Calculated properties

We ran DFT-PBEsol on neutral $\mathrm{V_{Li}}$ (site 1 of 2) in Li2 Nb1 O6 Ta1 (R3) (40-atom cell) and found that its cell spin magnetic moment is 1 μ_B and its maximum local spin moment is 0.087 μ_B.

We ran PBE+D3(BJ) on neutral $\mathrm{V_{Ga}}$ (site 3 of 6) in As1 Ga6 P5 (Cm) (36-atom cell) (remark: doubtful: the moment doesn't fit the electron count, so bands are partly filled on this k-mesh) and found that its cell spin magnetic moment is 0.530 μ_B and its maximum local spin moment is 0.052 μ_B.

When neutral $\mathrm{V_{N}}$ (next to 3 Al and 3 Sc) in Al1 In1 N3 Sc1 (P3m1) (24-atom cell) is calculated with HSE03 (remark: doubtful), the cell spin magnetic moment is 0.498 μ_B and the maximum local spin moment is 0.069 μ_B.

When F substituting for O (2-fold site) in Cs2SrV4O12 (P4/mmm) (8.33% F) is calculated with LAK, the cell spin magnetic moment is 1 μ_B and the maximum local spin moment is 0.440 μ_B.

We ran r2SCAN+D3(BJ) on neutral $\mathrm{V_{Sn}}$ (site 2 of 2) in tin monocarbide (P6$_{3}$mc) (under +0.8% of biaxial strain in the (0001) plane, 32-atom cell) and found that its cell spin magnetic moment is 2 μ_B and its maximum local spin moment is 0.528 μ_B.

When $\mathrm{Ni_{Pt}}$ in platinum (12.5% Ni) is calculated with DFT (r2SCAN) (remark: doubtful), the cell spin magnetic moment is 2.981 μ_B.

We ran PBE+D3 on neutral $\mathrm{V_{Ca}}$ in calcium disilicide (P4$_{3}$32) (24-atom cell) (remark: doubtful) and found that its cell spin magnetic moment is 0.395 μ_B and its maximum local spin moment is 0.010 μ_B.

We ran DFT-PBE on $\mathrm{N_{O}}$ in cadmium gallium oxide spinel (12.5% N) and found that its cell spin magnetic moment is 1 μ_B and its maximum local spin moment is 0.216 μ_B.

When $\mathrm{Si_{P}}$ in wurtzite aluminum monophosphide (1 in 18) is calculated with DFT (r2SCAN) (remark: doubtful: the moment doesn't fit the electron count, so bands are partly filled on this k-mesh), the cell spin magnetic moment is 0.778 μ_B and the maximum local spin moment is 0.115 μ_B.

We ran hybrid DFT (HSE06) on neutral $\mathrm{Li_{i}}$ in Li5 P3 Ti1 (P$\bar{1}$) (36-atom cell) (remark: doubtful) and found that its cell spin magnetic moment is 0.000 μ_B and its maximum local spin moment is 0.000 μ_B.

When F substituting for O (next to 2 Ti) in Pb2ZrTiO6 (Pmm2) (1 in 24) is calculated with DFT-PBEsol (remark: doubtful), the cell spin magnetic moment is 0.469 μ_B and the maximum local spin moment is 0.097 μ_B.

We ran DFT (r2SCAN) on a neutral As vacancy in B2AsSb (R3m) (28-atom cell) and found that its cell spin magnetic moment is 1 μ_B and its maximum local spin moment is 0.237 μ_B.

We ran DFT-PBE on N substituting for S (site 2 of 4) in SnPtS4 (P3m1) (25% N) (remark: doubtful) and found that its cell spin magnetic moment is 0.476 μ_B and its maximum local spin moment is 0.179 μ_B.

When $\mathrm{B_{C}}$ in C2 N4 Si1 (Pn$\bar{3}$m) (1 in 8) is calculated with DFT-PBE, the cell spin magnetic moment is 0.982 μ_B and the maximum local spin moment is 0.237 μ_B.

When neutral $\mathrm{V_{Se}}$ in Ge1 Sc2 Se1 Te3 (Imm2) (35-atom cell) is calculated with AM05 (remark: doubtful: the moment doesn't fit the electron count, so bands are partly filled on this k-mesh), the cell spin magnetic moment is 0.578 μ_B and the maximum local spin moment is 0.110 μ_B.

We ran PBE0 on $\mathrm{Sb_{Te}}$ in Be1 Cd1 Se1 Te1 (P3m1) (1 in 9) (remark: doubtful) and found that its cell spin magnetic moment is 1 μ_B.

When $\mathrm{Se_{Cl}}$ in Ac2 Br1 Cl1 O2 (P4mm) (1 in 4) is calculated with DFT-PBEsol, the cell spin magnetic moment is 1 μ_B and the maximum local spin moment is 0.554 μ_B.

When neutral $\mathrm{Se_{Sb}}$ (site 3 of 3) in Bi1 Ge1 Sb3 Se7 (P3m1) (36-atom cell) is calculated with optB88-vdW (remark: doubtful: the moment doesn't fit the electron count, so bands are partly filled on this k-mesh), the cell spin magnetic moment is 0.536 μ_B and the maximum local spin moment is 0.036 μ_B.

When neutral $\mathrm{F_{i}}$ in Ga1 N4 Sc3 (P$\bar{4}$3m) (32-atom cell) is calculated with DFT (r2SCAN), the cell spin magnetic moment is 1 μ_B and the maximum local spin moment is 0.127 μ_B.

We ran DFT-PBE on neutral $\mathrm{Bi_{i}}$ in As1 Bi1 Li2 O6 (R3) (40-atom cell) and found that its cell spin magnetic moment is 0.998 μ_B and its maximum local spin moment is 0.176 μ_B.

When $\mathrm{C_{N}}$ (site 2 of 2) in β-trisilicon tetranitride (12.5% C) is calculated with DFT (r2SCAN) (remark: doubtful), the cell spin magnetic moment is 0.111 μ_B and the maximum local spin moment is 0.051 μ_B.

We ran PBE+U on neutral $\mathrm{V_{O}}$ (site 2 of 2) in dilithium manganese silicate (Fmm2) (32-atom cell) and found that its cell spin magnetic moment is 0.000 μ_B and its maximum local spin moment is 4.720 μ_B.

We ran DFT-PBEsol on Sn substituting for Ni (site 2 of 2) in MgNi4S8 (R-3m) (1 in 8) and found that its cell spin magnetic moment is 0.897 μ_B and its maximum local spin moment is 0.458 μ_B.

When neutral $\mathrm{V_{C}}$ (site 1 of 2) in graphite (carbon) (P6$_{3}$/mmc) (36-atom cell) is calculated with DFT (LDA) (remark: doubtful: the moment doesn't fit the electron count, so bands are partly filled on this k-mesh), the cell spin magnetic moment is 0.748 μ_B and the maximum local spin moment is 0.083 μ_B.